With PBEsol, we obtain for a single Pb adatom on Cu(100) (remark: the same calculation in r2SCAN+rVV10 missed its lab check on metal adatoms) an adatom adsorption energy E$_{ads}$ (gas-phase atom as zero, negative if bound) of -3.800 eV.